- Rb3KCl4F4 (Amm2, No. 38): SG4 (remark: doubtful: it includes the strain energy of another functional's geometry) heat of formation -1.8 eV atom⁻¹
- TiMgBaSe4 (P4/nbm, No. 125): r2SCAN heat of formation -1.6 eV atom⁻¹
- Zn6InZr2 (P6/mmm, No. 191): PBEsol heat of formation -0.2 eV atom⁻¹
- Ag2KCl3 (Immm, No. 71): SCAN (remark: doubtful: it includes the strain energy of another functional's geometry) heat of formation -1.1 eV atom⁻¹
- HfMo3CN3 (Amm2): PBEsol heat of formation -0.6 eV atom⁻¹
- Sc3RhS6 (R-3, No. 148): HSE06 heat of formation -1.7 eV atom⁻¹
- Pt2CsSe3 (R-3m, No. 166): PBEsol heat of formation -0.7 eV atom⁻¹
- WRh2Al (P4/mmm): HSE06 (remark: doubtful: it includes the strain energy of another functional's geometry) heat of formation -0.8 eV atom⁻¹
- SnZn2O4 (Cmmm, No. 65): HSE06 heat of formation -1.5 eV atom⁻¹
- GaIn3SeS3 (Pm, No. 6): HSE06 heat of formation -0.6 eV atom⁻¹
- Li4RbCsAsP (Pmm2, No. 25): rVV10+SOC heat of formation -0.6 eV atom⁻¹
- RuMn3 (Pm-3m, No. 221): RPA@PBEsol (remark: doubtful: it includes the strain energy of another functional's geometry) heat of formation 0.1 eV atom⁻¹